Computed values

Crystal	Symmetry	Method	ΔHf [eV atom⁻¹]
Ga6PAs5	Cm	PET-MAD-S 1.6 (machine-learned potential)	-0.45